Formula  Space group  Functional  Reciprocal of the direction-averaged inverse hole effective mass [m0]
monoclinic In₄Al₂P₃As₃  Cm  r2SCAN meta-GGA  0.193